Calculated properties

Mg4Sc4ZnCu [Cmmm]
functional: r2SCAN
remark: doubtful
ΔE_mix vs. I4/mmm Mg2Sc2Cu and I4/mmm Mg2Sc2Zn: 7.420 meV per atom